First-principles data

Task: estimate the PBE result for MoCoNiSi6 (I4mm, no. 107).
Answer: lattice constant a 3.642 Å, lattice constant c 18.95 Å, density 5.050 g/cm³, mean distance to the nearest neighbour 2.341 Å and shortest distance between two atoms 2.289 Å

Q: What does LAK give for a (10-10)-oriented wurtzite aluminum arsenide surface (13.9 Å slab) (remark: doubtful: it includes the strain energy of another functional's geometry)?
A: The surface energy is 0.8 J/m2.

Q: What does PBEsol give for ordered Mg0.5Zn0.5Te (P3m1, no. 156)?
A: The volume is 31 Å³/atom.

Q: What does SevenNet-0 (machine-learned potential) give for Ta substituting for Nb in WNbS3Te (P3m1) (1 in 4) (remark: doubtful: it includes the strain energy of another functional's geometry)?
A: The substitution energy is 0.0 eV.

Task: estimate the PET-MAD-S 1.6+D3(BJ) (machine-learned potential) result for a sheet of Ga2TeSe (P63mc) (3 layers).
Answer: cleavage energy 0.3 J/m2

Q: What does HSE06 give for a (11-20)-oriented CdBe4S3Se2 surface (R3m, no. 160) (7.2 Å slab)?
A: The calculated band gap is 3.7 eV.

Q: What does PBEsol give for a (311)-oriented fcc magnesium surface (9.5 Å slab)?
A: The work function is 3.7 eV.
In experiments on Mg (P63/mmc), the work function is 3.7 eV (in vacuum).

Task: estimate the r2SCAN result for the point defect Ge(W)^{×} (next to 2 Ge and 8 Si) in ordered W0.75Mo0.25Ge0.25Si1.75 (I4mm, no. 107) (24 atoms per supercell).
Answer: density of states within about 0.4 eV of the Fermi level 0.282 states/eV per atom

Q: What does rev-vdW-DF2 give for TaMoS4 (P-6m2, no. 187)?
A: The formation energy is -1.1 eV/atom.

Task: estimate the PBE result for a (100)-oriented monoclinic gallium oxide surface (11.9 Å slab).
Answer: ionization energy 7.2 eV

Q: What does PET-OMat-S+D3(BJ) (machine-learned potential) give for In3Ga3Sb5P (P31m, no. 157)?
A: The bulk modulus is 47 GPa.

Task: estimate the r2SCAN result for ordered Ti0.5Zr0.5Ge0.5Si1.5 (C222, no. 21).
Answer: density of states within about 0.4 eV of the Fermi level 0.330 states/eV per atom

Task: estimate the PBE result for MgZnAl4Se8 (F-43m).
Answer: formation energy -0.9 eV/atom

Task: estimate the optB86b-vdW result for Si4Ge3C (P-43m, no. 215).
Answer: density of states within about 0.4 eV of the Fermi level 0.086 states/eV per atom

Task: estimate the PBE result for RbKPtCl6 (F-43m).
Answer: hole mass (harmonic mean over directions) 2.484 m_e, shear modulus (Hill average) 6.67 GPa, Young's modulus (Hill average) 16.92 GPa, highest zone-centre vibration of the computed cell 326.1 cm⁻¹, energy of mixing from K2PtCl6 and Rb2PtCl6 in the Fm-3m structure 1.203 meV/atom and Poisson's ratio (Hill average) 0.269

Q: What does PBE give for a (11-20)-oriented wurtzite boron nitride surface (6.4 Å slab)?
A: The ionization energy is 6.5 eV.